[DFT (r2SCAN)] 3R-CuRhO2, at T = 300 K: phonon frequency below which 50% of the heat is carried = 101 cm⁻¹, phonon frequency below which 90% of the heat is carried = 224 cm⁻¹
[DFT (r2SCAN)] K2BeO2 in P21/c, no. 14, at T = 300 K: phonon frequency below which 50% of the heat is carried = 50 cm⁻¹, phonon frequency below which 90% of the heat is carried = 184 cm⁻¹